First-principles data

Compound  Case  Functional  Remark  Transition-state energy referenced to the reactants at infinite separation [eV]  E$_a$ from the adsorbed state [eV]  ΔE$_{TS}$, inhibited minus uninhibited surface, each at its best site [eV]
W(110) (clean surface)  reaction Ta(NMe2)5 → Ta(NMe2)4* + NMe2* (Ta(NMe2)5 = pentakis(dimethylamido)tantalum) at a full inhibitor layer of acetylacetone (enol) (bound by Hacac → C5H7O2* + ½ H2; 2.7 per nm²), less one molecule per cell,, supercell area of 1.48 nm²  optB88-vdW//r2SCAN+rVV10  not checked against measurements  0.28  1.47  2.23